{"formula": "4H-Au", "sg": "P63/mmc", "case": "-0.75% uniaxial strain along [0001]", "xc": "TPSS", "remark": "doubtful: the k-mesh, or the interpolation on it, may be too coarse", "density of states within about 0.2 eV of the Fermi level [states/eV per atom]": 0.290}
{"formula": "cubic NbC", "sg": "F-43m", "xc": "PBEsol", "density of states within about 0.2 eV of the Fermi level [states/eV per atom]": 0.491, "mean Fermi velocity [10⁵ m/s]": 5.411, "shear modulus (Hill average) [GPa]": 69.20, "Young's modulus (Hill average) [GPa]": 187.8, "elastic constant C11 [GPa]": 300.6, "elastic constant C12 [GPa]": 178.1, "measured": "NbC (B1, Fm-3m): shear modulus = 188 GPa (300 K); NbC (Fm-3m): Young's modulus = 580 GPa"}